Computed values

Compound  Symmetry  Functional  Remark  Enthalpy of formation [eV atom⁻¹]
YNbO4  P21/c  SCAN  doubtful: it includes the strain energy of another functional's geometry  -3.44